Experimentally, AgCd (Pm-3m) has a formation enthalpy of -10.9 kJ/mol, or -0.0565 eV/atom (298 K). beta′-AgCd was studied in r2SCAN, where its formation energy equals -0.1 eV/atom.